Calculations on the reaction O-H* + O-TaCl4* → (O)2TaCl3* + HCl (later ligand exchange; following O-H* + TaCl5 → O-TaCl4* + HCl; the grafted Ta is bonded to one O and one OH of the surface) on amorphous SiO$_{2}$ with an areal OH density of 4.1 groups/nm² (1.45 nm² simulation cell) with r2SCAN+rVV10 (remark: one patch of a glass that a learned potential made; the saddle may be that of another motion) yield a R(H-Cl) in the transition-state geometry, new bond of 1.35 Å, a transition-state interatomic distance of the O–H bond broken in the reaction of 1.62 Å, a transition-state interatomic distance of the Ta–Cl bond broken in the reaction of 2.79 Å and a lower bound on the TS imaginary frequency of 225 1/cm.
Calculations on gaseous InMe3(NMe3) (name: trimethyl(trimethylamine)indium) with binary-encounter-Bethe (BEB) theory on Hartree-Fock orbitals with an ωB97M-V threshold (remark: not checked against measurements) yield a peak electron-impact total ionization cross section (TICS) of 23.9 Å² and an energy of the electron-impact ionisation cross-section maximum of 75 eV.
With LAK on r2SCAN geometries, we obtain for a Ga atom (bonded to 4 O; 3.89 Å from the defect) at an O vacancy (charge 0; the missing O was bonded to 3 In; nearest metals In at 1.9 Å, In at 2.0 Å, In at 2.1 Å, Zn at 2.9 Å and Ga at 3.4 Å) in amorphous InGaZnO4 (cooled at 3 K/ps) (remark: such values missed their lab check; a learned potential made the glass) a nuclear quadrupole coupling constant C_Q of ⁷¹Ga of 22.2 MHz.
With HSE06 hybrid DFT, we obtain for titanium osmium germanide (TiOsGe) (space group Ima2) (r2SCAN-optimized geometry with lattice parameters c < a < b) a (ρ₀λ)_a, constant mean free path of 35.6 ×10⁻¹⁶ Ω m², a (ρ₀λ)_b, constant mean free path of 92.4 ×10⁻¹⁶ Ω m², a ρ₀λ product along c (constant mean free path approximation) of 93.5 ×10⁻¹⁶ Ω m² and a resistivity times electron mean free path (same λ for all states, from the directional mean of the conductivity) of 60.4 ×10⁻¹⁶ Ω m².